DFT results

| crystal | symmetry | case | theory | maximum host-atom displacement [Å] |
|---|---|---|---|---|
| Sn3SiO8 | R-3 | neutral H interstitial, 24-atom cell | PBEsol | 0.206 |